DFT results

The band of the O-H stretch of OH bonded to Ge and Hf (one mode per cell) at the reacting site after the step O-H* + HfCl4 → O-HfCl3* + HCl on Ge(100)-(2×1), with one OH and one H on each dimer, and every OH on the same side of the row (1.3 nm² cell) was studied in rev-vdW-DF2 (remark: not checked against measurements; the product may have lower forms), where its surface-normal component of the infrared intensity per cell equals 22 km/mol.

Within harmonic transition-state theory on r²SCAN+rVV10//rev-vdW-DF2, the reaction SiHI* → SiI* + H* on Si-terminated CoSi2(111) (remark: the same calculation in rev-vdW-DF2 missed its lab check on barriers) is found to have a log₁₀ of the forward rate constant kf (s⁻¹) at 200 °C of 4.7, a log₁₀ of the forward rate constant kf (s⁻¹) at 300 °C of 6.2, a log₁₀ of the forward rate constant kf (s⁻¹) at 400 °C of 7.3 and a log₁₀(k_−1/s⁻¹), reverse step, per site with θ = 1 for each reacting adsorbate, T = 300 °C of 2.8.

Within CCSD(T)//ωB97X-D3(BJ), the electron-impact fragmentation of CHFBrI gas into the cation CFBrI⁺ and the atomic anion H⁻ (remark: not checked against measurements) is found to have a thermochemical threshold at 0 K of 11.15 eV.

NbN in Fm-3m (in tension along [110], other stresses relaxed) was studied in r²SCAN (remark: in r2SCAN the structure is unstable, or nearly so, even before it's strained), where its tensile stress (true) at 1% extension equals 2.26 GPa, its tensile stress (true) at 2.5% extension equals 6.09 GPa, its tensile stress (true) at 5% extension equals 10.7 GPa, its tensile stress (true) at 6.2% extension equals 12.3 GPa, its tensile stress (true) at 6.6% extension equals 12.3 GPa and its tensile stress (true) at 6.9% extension equals 12.3 GPa.

Within scalar-relativistic r²SCAN, an isolated pair of neutral Cl and Hf atoms (lowest electronic state found, relative to the separate atoms) (remark: not checked against measurements) is found to have an interatomic potential energy U(r) at r = 0.7 Å of 533.4 eV, an interatomic potential energy U(r) at r = 0.8 Å of 327.7 eV and an interatomic potential energy U(r) at r = 0.9 Å of 204.1 eV.

H2 adsorbed on Cu2O(100) with 5.6 bridging OH per nm² (a model of copper's native oxide), carrying the product of O-H* + RuO4 → O-RuO3(OH)* (1.43 nm² cell, gas at 10 Pa) was studied in transition-state theory on r²SCAN+rVV10 (remark: not checked against measurements; the precursor's own reaction is doubtful), where its log10 of the equilibrium fractional coverage by the intact molecule at 250 °C, ignoring reactions equals -7.7.

an unsupported (111) nanosheet comprising 5 cationic layers of m-Hf₀.₅Zr₀.₅O₂ (P21/c) (alternating Hf and Zr planes, 1 HF adsorbed per 49 Å² cell on each surface) was studied in r²SCAN+rVV10 (remark: not checked against measurements), where its average cation Bader charge in cation layer 1 from the surface (averaged over both surfaces) equals 2.66 e, its average cation Bader charge in cation layer 2 from the surface (averaged over both surfaces) equals 2.66 e and its average cation Bader charge in cation layer 3 from the surface (averaged over both surfaces) equals 2.66 e.

An O atom (bonded to 4 Al at 1.82 to 2.12 Å; 3.9 Å into the amorphous Al2O3 from the interface) in a stack of bilayer of a-ZrO₂ on top of a-Al₂O₃ was studied in r²SCAN ΔSCF on HSE06 geometries (remark: atoms' shifts narrowly missed their lab check; one small model of the interface; includes this model's interface dipole), where its oxygen 1s binding energy minus its average over the interior of the amorphous ZrO₂ layer equals 1.51 eV.

Within r²SCAN, an O vacancy holding one H (charge 0; as H on metal; the missing O was bonded to 1 Ga and 3 Zn; nearest metals Ga at 1.8 Å, Zn at 1.9 Å, Zn at 2.4 Å, Zn at 2.7 Å and Ga at 2.9 Å) in a-In–Ga–Zn–O with cation ratio In:Ga:Zn = 1:3:6 (remark: not checked against measurements; a learned potential made the glass; it may ionize in a larger cell; this form is never the stable one in HSE06) is found to have an In, Ga and H hyperfine-induced ESR width (SD of the full spectrum about its centre) of 66.3 mT, a standard deviation of the full EPR spectrum due to In, Ga and H hyperfine splittings excluding the largest-contributing nucleus of 40.7 mT and an effective fraction of the ~150-atom cell over which the spin is delocalised (participation ratio) of 0.063.

Hf₀.₅Zr₀.₅O₂ in the antipolar Pbca structure, dual-substituted on the cation sublattice with 6.25% Gd and 6.25% Ta (unstressed, disorder represented by a single Hf₁₄Zr₁₄Gd₂Ta₂O₆₄ quasirandom cell) was studied in r²SCAN (remark: not checked against measurements), where its total energy difference with respect to the polar Pca2_1 polymorph equals -13.0 meV per formula unit.

the electron-induced heterolytic dissociation TiF₄(PH₃) → TiF₄⁻ + PH₃⁺ in the gas phase was studied in r²SCAN-D4//ωB97X-D3(BJ) (remark: not checked against measurements), where its thermochemical threshold at 0 K equals 8.74 eV.

Within r²SCAN+rVV10//rev-vdW-DF2, SiHOC(CH3)(CHC(CH3)(O)) adsorbed on Sc/Si-terminated ScSi(010) (axes c < a < b) (remark: the same calculation in rev-vdW-DF2 missed its lab check; the program warned about an electronic state) is found to have an E_form using CH₄, H₂O, SiH₄ and H₂ gases as references of 2.62 eV.

Within rev-vdW-DF2, CH₃N(C)CHCH(a) → CH₃N(C)CHC(a) + H(a) on CoAl(110)-Al/Co (remark: this method missed its lab check; the program warned about an electronic state) is found to have an energy barrier for the surface reaction from the adsorbed initial state of 0.24 eV.

Within r²SCAN+rVV10, Ca-substituted polar orthorhombic HfO₂ with Ca on 3.12% of cation sites and 1.56% of the O sites vacant to compensate it (Hf₃₁CaO₆₃ SQS (one configuration), (001) film strained biaxially by 0%, collective polarization reversal with role reversal of polar and spacer layers) (remark: not checked against measurements) is found to have a reaction energy of polarization switching, E_final − E_initial, without dopant rearrangement of 17.8 meV per formula unit and a Psp (half the switching charge along c) of 50.4 μC/cm2.

Ni at the Σ3 (112)[1-10] symmetric tilt grain boundary in bcc Mo (substituting for Mo 1.4 Å from the boundary plane, one solute atom per 0.73 nm²) was studied in r²SCAN (remark: this method missed its lab check), where its solute segregation energy, referenced to a substitutional site in bulk Mo (negative values favour segregation) equals -0.43 eV.

Within optB88-vdW//r²SCAN+rVV10, the reaction Ru(tmm)(CO)3 → Ru(tmm)(CO)2* + CO* (Ru(tmm)(CO)3 = tricarbonyl(trimethylenemethane)ruthenium) at a full inhibitor layer of 1,2,4-triazole (bound by triazole → C2H2N3* + ½ H2; 5.6 per nm²), less one molecule per cell, on bare TiN(100) surface (A = 1.78 nm² per cell) (remark: not checked against measurements; its electronic state is in doubt) is found to have a reaction energy to the adsorbed products, relative to the separated reactants of -0.55 eV.

Rh₄Ba₃Ge₁₆ in I4/mmm, no. 139 (crystal structure from r2SCAN) was studied in r²SCAN + SOC + Boltzmann transport with a constant mean free path (remark: the same calculation in r2SCAN missed its lab check), where its ordinary Hall coefficient for B ∥ a and ωcτ ≪ 1 at 295 K (RH < 0 for electrons) equals 1.35 ×10⁻¹⁰ m³/C, its ordinary Hall resistivity per unit field ρH/B at 295 K for weak B along c (negative for electron-like conduction) equals 1.11 ×10⁻¹⁰ m³/C and its orientation-averaged normal Hall coefficient at 295 K (low field, negative for n-type conduction) equals 1.27 ×10⁻¹⁰ m³/C.

aqueous [TiCl3(H2O)3]⁺ (octahedral, singlet) was studied in ωB97M-V/SMD//B3LYP-D4 with no outer waters, where its partial charge on Ti from IAO population analysis equals 1.20 e, its mean IAO charge of the coordinated chlorine atoms equals -0.30 e, its IAO group charge averaged over the water ligands equals 0.24 e and its maximum hydrogen IAO charge equals 0.454 e.

gaseous ZrCl3(NHtBu) (name: (tert-butylamido)trichlorozirconium) was studied in ωB97M-V//ωB97X-D3(BJ) (remark: not checked against measurements), where its ionization energy without geometry relaxation equals 9.41 eV, its adiabatic IE equals 8.77 eV, its vertical EA equals 0.58 eV, its EA_ad equals 1.08 eV and its anion vertical detachment energy equals 1.60 eV.

CCNH(a) → CCN(a) + H(a) on NiSi(111)-Ni/Si was studied in rev-vdW-DF2, where its breaking N-H bond distance at the TS equals 1.66 angstrom, its imaginary frequency of the transition state (magnitude, rigid slab) equals 1011 cm-1, its q_Bader(ads) at the TS equals -2.94 e and its ZPE(TS) − ZPE(reactant state) equals -0.19 eV.

Within r²SCAN, diffusion of the N vacancy along the (10-11) twin boundary in WC-type TaN (remark: not checked against measurements) is found to have a segregation energy referenced to the identical defect in bulk TaN (negative values favor segregation) of -1.36 eV.

Within r²SCAN, an additional copper atom in the amorphous HfSiO₄ matrix (+1 charge state, average over supercells) (remark: not checked against measurements; a learned potential made the glass) is found to have an energy barrier to migrate 10 Å from the most stable site of 1.06 eV.

Within harmonic transition-state theory on rev-vdW-DF2, the reaction Cu(hfac)2* → Cu(hfac)* + hfac* on Al-terminated θ-CuAl2(001) (hfac: hexafluoroacetylacetonate) (remark: this method missed its lab check on barriers; it probably has a faster way to split) is found to have a log₁₀ of the forward rate constant kf (s⁻¹) at 200 °C of 8.5, a log₁₀ of the forward rate constant kf (s⁻¹) at 300 °C of 9.1, a log₁₀ of the forward rate constant kf (s⁻¹) at 400 °C of 9.6 and a log10 of the reactive sticking coefficient at 300 °C of 0.0.

V₃B₄ in Immm, no. 71 was studied in RPBE//rev-vdW-DF2 (remark: not checked against measurements), where its Gibbs formation energy at 200 °C, harmonic phonons equals -0.787 eV per atom, its Gibbs formation energy at 300 °C, harmonic phonons equals -0.782 eV per atom and its Gibbs formation energy at 400 °C, harmonic phonons equals -0.776 eV per atom.

Within transition-state theory on optB88-vdW//r²SCAN+rVV10, MoOF4 adsorbed on a full inhibitor layer of butanethiol (bound by BuSH → C4H9* + S* + ½ H2; 2.7 per nm²) on pristine W(110) (A = 1.48 nm², P = 10 Pa) (remark: not checked against measurements; the inhibitors move aside, over an unknown barrier; with estimated vibrations) is found to have a log10 of the equilibrium fractional coverage by the intact molecule at 400 °C, ignoring reactions of 0.0.

the reaction CF3C(O)2CHC(CF3)O* → CHC(CF3)O* + CF3C(O)O* on Rh(111) was studied in rev-vdW-DF2 (remark: this method missed its lab check), where its energy barrier for the surface reaction from the adsorbed initial state equals 0.37 eV.

RuAl(110) + 12.0 Br/nm² (adsorbed on the bare surface) (surface area of 1.00 nm² per cell) was studied in r²SCAN+rVV10 (remark: a rebuilt layer, which a real surface needn't reach; r2SCAN+rVV10's magnetism here may be an artefact), where its N_broken (back bonds, per cell) equals 6.

The reaction [C2H2N3]* + HfCp(NMe2)3 → NMe2* + [C2H2N3]Hf(C5H5)(NMe2)2 (HfCp(NMe2)3 = (cyclopentadienyl)tris(dimethylamido)hafnium) at a full inhibitor layer of 1,2,4-triazole (bound by triazole + OH* → C2H2N3* + H2O; 3.4 per nm²) on amorphous SiO₂ surface with an OH density of 4.1 nm⁻² (A = 1.45 nm², P = 10 Pa) was studied in transition-state theory on optB88-vdW//r²SCAN+rVV10 (remark: not checked against measurements; a higher saddle may lie on the way; an unconfirmed saddle; one patch of a glass that a learned potential made; the by-product is still bonded; the separated products may be too high; the slab has a lower form; with estimated vibrations), where its common logarithm of the net per-site reaction rate in s⁻¹ at 150 °C, competition from other reactions ignored equals 3.8, its common logarithm of the net per-site reaction rate in s⁻¹ at 250 °C, competition from other reactions ignored equals 2.5 and its common logarithm of the net per-site reaction rate in s⁻¹ at 350 °C, competition from other reactions ignored equals 1.4.

Within binary-encounter-Bethe (BEB) theory on Hartree-Fock orbitals with an ωB97M-V threshold, gaseous InEt2Cl (name: chlorodiethylindium) (remark: not checked against measurements) is found to have a peak total electron-impact ionisation cross-section of 18.4 Å² and an electron energy E_max at peak ionization cross section of 74 eV.

Within PBE0-D3(BJ)/SMD//B3LYP-D4, the aqueous cleavage of the Al-O bond of [Al(OH)3-OSi(OH)3]⁻ (a cluster model of a silicate of Al) by acid hydrolysis with H3O⁺ (3 extra explicit H2O, [etchant] = 1 M, hydrolysis pathway) (remark: this method missed its lab check; the metal has fewer neighbors than in many solids, so may react far more easily than its film; the metal may hold too few waters; ωB97M-V's barriers on metals are below measured ones; forms with a further bridge, which can be much lower, were left out) is found to have a maximum Gibbs energy rise from the reactants or any minimum to a later transition state at 25 °C of 47.0 kJ mol⁻¹ and a log10 of the Eyring rate constant per bond (s⁻¹) at 25 °C and 1 M etchant of 4.6.

Within r²SCAN+rVV10, a neutral As atom on Ge's site in clean germanium (111) surface with a 2×2 array of adatoms (A = 1.66 nm² per surface cell) (remark: its electronic state is in doubt) is found to have a mean length of the As atom's bonds to the host (in the top atomic layer (a site that bears an adatom)) of 2.58 Å.

a vacancy of Zr in free-standing monolayer ZrNCl (β) was studied in HSE06 (remark: such values missed their lab check), where its ε(2+/1+) − Ev equals 0.60 eV, its Ec − ε(2+/1+) equals 2.29 eV, its vacuum-aligned ε(+2/+1) equals -6.82 eV, its ε(1+/0) − Ev equals 1.02 eV, its Ec − ε(1+/0) equals 1.87 eV and its vacuum-aligned ε(+1/0) equals -6.41 eV.